DFT results

PuIn₂ [Cmmm, no. 65] by HSEsol (remark: not the ground state) → net magnetic moment 0.0 μB/atom
Pb₆Cd₄Se₄TeS₅ [Pm, no. 6], -4.5% uniaxial strain along [100] by HSE06 → longest distance from Cd to its first shell of neighbours 3.331 Å
Al₅PSb₄ [I-4, no. 82], at 3 GPa by r2SCAN → calculated smallest direct gap 1.789 eV
Ni₅In₃ [Cmmm, no. 65], +1.6% biaxial strain in the (010) plane, other dimensions held by HSE06 → calculated band gap 0.0 eV